crystal; space group; theory; result
Mg2GaTi9N12; P-3m1, trigonal; r2SCAN; "energy width ΔE of the transparent range above the lowest plasmon resonance 0.00 eV; hyperbolic bandwidth 0.00 eV; chroma √(a*² + b*²) 21; lightness L* 48; color coordinate a* 16; CIELAB b* -14"
layered perovskite Sr2MoO4; -; r2SCAN; "energy width ΔE of the transparent range above the lowest plasmon resonance 0.18 eV; chroma √(a*² + b*²) 30; lightness L* 57; color coordinate a* -10; CIELAB b* 29; smallest principal plasma frequency ħω_p 0.20 eV"